DFT results

| compound | system | theory | remark | shortest distance from the molecule's Ru to the surface's Ta [Å] | shortest distance from the molecule's C to the surface's Ta [Å] | elongation of the molecule's most stretched Ru-C bond on adsorption [%] | net Bader charge of the adsorbed molecule [e] |
|---|---|---|---|---|---|---|---|
| bare Ta(110) slab | bis(ethylcyclopentadienyl)ruthenium adsorbed, 1.23 nm² supercell | r2SCAN+rVV10 | the adsorbed molecule has a nearly broken bond | 2.58 | 2.22 | 110 | -2.65 |